Computed values

Compound; Space group; Case; Functional; E_vac − E_F [eV]
LaRhIrGe2; P4/nmm; (101) surface, ending in half a plane of La over RhGe; r²SCAN; 3.28